Computed values

With r2SCAN, we obtain for Ga4C2SSe (space group I-4) (on the lattice of Al4C2SSe) an electron effective mass m* of 0.32 m₀.